DFT results

r2SCAN meta-GGA predicts that Fe₃Mn₃Sb₂P [P-6] (remark: doubtful: the cell and its end members may not have kept one structure) has a mixing enthalpy with respect to P-62m MnFeP and P-62m MnFeSb of 17.82 meV atom⁻¹.